Computed values

When ThZnPN [R-3m] is calculated with r2SCAN + spin-orbit coupling, the spin splitting of the valence band is 0.00 meV, the α (VB spin splitting) is 0.00 eV Å, the SOC-induced conduction-band spin splitting is 0.00 meV and the CB spin-splitting coefficient α is 0.00 eV Å.

We ran r2SCAN + spin-orbit coupling on KCaBO<sub>3</sub> [P6<sub>3</sub>/mmc] and found that its spin splitting of the valence band is 0.00 meV, its α (VB spin splitting) is 0.00 eV Å, its SOC-induced conduction-band spin splitting is 0.00 meV and its CB spin-splitting coefficient α is 0.00 eV Å.

We ran r2SCAN + spin-orbit coupling on TlZnGaO4 [R3m] and found that its spin splitting of the valence band is 0.00 meV and its SOC-induced conduction-band spin splitting is 0.00 meV.

When C<sub>8</sub>H<sub>12</sub>N<sub>2</sub>O<sub>8</sub>Zn [P2<sub>1</sub>/c] is calculated with r2SCAN + spin-orbit coupling, the spin splitting of the valence band is 0.00 meV, the α (VB spin splitting) is 0.00 eV Å, the SOC-induced conduction-band spin splitting is 0.00 meV and the CB spin-splitting coefficient α is 0.00 eV Å.

We ran r2SCAN + spin-orbit coupling on UMg2Tl2S6 [No. 12] and found that its spin splitting of the valence band is 0.00 meV, its α (VB spin splitting) is 0.00 eV Å, its SOC-induced conduction-band spin splitting is 0.00 meV and its CB spin-splitting coefficient α is 0.00 eV Å.

When CaH<sub>2</sub>P<sub>2</sub>O<sub>7</sub> [C2/c] is calculated with r2SCAN + spin-orbit coupling, the spin splitting of the valence band is 0.00 meV, the α (VB spin splitting) is 0.00 eV Å, the SOC-induced conduction-band spin splitting is 0.00 meV and the CB spin-splitting coefficient α is 0.00 eV Å.

We ran r2SCAN + spin-orbit coupling on Cs<sub>2</sub>Pb<sub>2</sub>Ti<sub>2</sub>O<sub>7</sub> [P-3m1] and found that its spin splitting of the valence band is 0.00 meV, its α (VB spin splitting) is 0.00 eV Å, its SOC-induced conduction-band spin splitting is 0.00 meV and its CB spin-splitting coefficient α is 0.00 eV Å.

We ran r2SCAN + spin-orbit coupling on PbSnBr<sub>4</sub> [C2/m] and found that its spin splitting of the valence band is 0.00 meV, its α (VB spin splitting) is 0.00 eV Å, its SOC-induced conduction-band spin splitting is 0.00 meV and its CB spin-splitting coefficient α is 0.00 eV Å.

We ran r2SCAN + spin-orbit coupling on K2Mg2Be3F12 [P213] and found that its spin splitting of the valence band is 8 meV and its SOC-induced conduction-band spin splitting is 0.00 meV.

When SnO(SO<sub>4</sub>) [C2/c] is calculated with r2SCAN + spin-orbit coupling, the spin splitting of the valence band is 0.00 meV, the α (VB spin splitting) is 0.00 eV Å, the SOC-induced conduction-band spin splitting is 0.00 meV and the CB spin-splitting coefficient α is 0.00 eV Å.

When C<sub>10</sub>H<sub>10</sub>B<sub>2</sub>N<sub>4</sub> [P2<sub>1</sub>/m] is calculated with r2SCAN + spin-orbit coupling, the spin splitting of the valence band is 0.00 meV, the α (VB spin splitting) is 0.00 eV Å, the SOC-induced conduction-band spin splitting is 0.00 meV and the CB spin-splitting coefficient α is 0.00 eV Å.

When Rb<sub>2</sub>As<sub>2</sub>P [Fmmm] is calculated with r2SCAN + spin-orbit coupling, the spin splitting of the valence band is 0.00 meV, the α (VB spin splitting) is 0.00 eV Å, the SOC-induced conduction-band spin splitting is 0.00 meV and the CB spin-splitting coefficient α is 0.00 eV Å.